Computed values

| Formula | Symmetry | Case | Method | Remark | Result | expt. |
|---|---|---|---|---|---|---|
| CdHgZn2Se4 | P-42m, tetragonal | shear strain of +4.5% between the [110] and [001] directions | DD-r²SCANH | - | computed bandgap energy 1.46 eV | - |
| CdB2GeO6 | R-3, rhombohedral | - | revPBE0 | - | computed lowest direct bandgap 6.434 eV; shear modulus (VRH average) 71.01 GPa; modulus of elasticity (Hill average) 184.6 GPa; C11 352.3 GPa; C12 120.8 GPa; C13 88.35 GPa | - |
| Sn3S3Se2Te | R3, rhombohedral | - | optB88-vdW | without LO-TO splitting | top zone-centre optical mode 277 cm^-1 | - |
| Ga2O3 | Pbcn | -1% biaxial strain in the (100) plane | GGA-PBEsol | - | strain energy 1.945 meV atom⁻¹; mean biaxial stress (tension positive) -3.298 GPa | - |
| Li2BaCaAs2 | P-3m1, trigonal | - | HSE | - | computed lowest direct bandgap 1.599 eV | - |
| KIF2 | P6_3/mmc, hexagonal | +1.5% (10-10) biaxial strain | LDA+SOC | without LO-TO splitting | top zone-centre optical mode 475 cm^-1 | - |
| MgO | P6_3/m, hexagonal | - | HSE06+BSE | - | binding energy Eb of the lowest-energy direct exciton 0.849 eV; real part of the complex refractive index at 589 nm with excitonic effects 1.734 | MgO (periclase, Fm-3m): refractive index = 1.74 (visible light); MgO (rocksalt, Fm-3m): exciton binding energy = 145 meV |
| Zr3Cu4Ge2 | P-62m, hexagonal | - | HSE | - | mean atomic volume 16.0 A^3/atom | - |
| ordered LuTe0.5S0.5 | R-3m, rhombohedral | - | GGA-PBEsol | - | lowest zone-centre optic mode frequency (negative when imaginary) 104.4 cm^-1; ρab (phonon-limited, 300 K) 38.37 μΩ·cm; ρph(300 K) along c 176.6 μΩ·cm; dimensionless electron–phonon coupling λel-ph 0.344; electronic MFP λe (T = 300 K) 10.06 nm | - |
| Be3Cd3Se2Te4 | P3m1, trigonal | - | GGA-PBEsol | - | computed bandgap energy 0.34 eV | - |
| Si3O4 | P2_1/c, monoclinic | - | rVV10 | - | mean atomic volume 10.3 A^3/atom | - |
| LiSe2 | P21/c | - | WC | - | computed bandgap energy 0.00 eV | - |
| Ti2Ni | I4/mmm | - | GGA-PBEsol | - | ab-plane ρ × λ 9.394 10⁻¹⁶ Ω m²; ρλ figure of merit for c-axis transport 11.95 10⁻¹⁶ Ω m² | - |
| Y2SnSe4 | C2/m, monoclinic | - | TASK | - | computed bandgap energy 1.51 eV | - |
| InGeCrF6 | P3, trigonal | +1.5% uniaxial deformation along [11-20], cell otherwise fixed | rVV10 | - | computed bandgap energy 2.04 eV | - |
| Mg2LuNbO6 | R3, rhombohedral | - | SevenNet-0 (machine-learned potential) | - | mean atomic volume 11.8 A^3/atom | - |
| Li2Cu3Ni3 | Fmmm | - | r²SCAN | - | density of states N(E) averaged over approximately EF ± 0.4 eV 0.829 states/eV per atom; highest Γ-point phonon frequency of the simulation cell 466.3 cm^-1 | - |
| ZnGaAlS2O2 | C2, monoclinic | +2% equibiaxial strain in (001), other strain components zero | HSE | - | computed bandgap energy 2.45 eV | - |
| AtF3 | Cmcm, orthorhombic | - | rVV10 | - | lowest zone-centre optic mode frequency (negative when imaginary) 73.38 cm^-1 | - |
| Ga3PNSb | Cm, monoclinic | - | HSE | - | density of states N(E) averaged over approximately EF ± 0.4 eV 0.087 states/eV per atom | - |
| Hg2SnGeP4 | I-4, tetragonal | - | MACE-MPA-0 (machine-learned potential) | without LO-TO splitting | top zone-centre optical mode 314 cm^-1 | - |
| Mg3Pd4Al2 | P-3m1, trigonal | - | HSE | - | computed bandgap energy 0.00 eV | - |
| NiAs-type SnCu | - | - | rev-vdW-DF2 | - | lowest zone-centre optic mode frequency (negative when imaginary) 109.5 cm^-1 | - |
| Cd2InBiO6 | R3, rhombohedral | - | GGA-PBEsol | doubtful: the gap is so narrow that the bands may be crossed or inverted | computed lowest direct bandgap 0.026 eV | - |